Within r2SCAN, ScMoO₄F (C2/m) is found to have a V/N of 16.6 Å3/atom.